First-principles data

| Crystal | Symmetry | System | Theory | Remark | Result |
|---|---|---|---|---|---|
| AlP | F-43m | Cu on Al's site at the P core of the 30° Shockley partial, Burgers vector 1/6⟨112⟩, line along ⟨110⟩, glide plane (111), core structure: glide set, with its core atoms paired along the line, one defect per 15.5 Å of line | HSE06 on r2SCAN geometries | the same calculation in r2SCAN missed its lab check in Si; includes the potential of a charged line, which depends on the cell | binding energy to the dislocation (positive = attractive) at a Fermi level 1.08 eV above the VBM 1.01 eV; binding energy to the dislocation (positive = attractive) at a Fermi level 1.72 eV above the VBM 0.81 eV |
| gallium monoarsenide | F-43m, No. 216 | substitutional Bi on the As site at the As core of a Lomer dislocation, Burgers vector 1/2⟨110⟩, line along ⟨110⟩, glide plane (001), core structure: 5/7 ring, one defect per 16.0 Å of line | HSE06 on r2SCAN geometries | the same calculation in r2SCAN missed its lab check in Si; the crystal between the cell's cores is strongly sheared | binding energy to the dislocation (positive = attractive) at a Fermi level 0.28 eV above the VBM 0.58 eV; binding energy to the dislocation (positive = attractive) at a Fermi level 0.69 eV above the VBM 0.58 eV |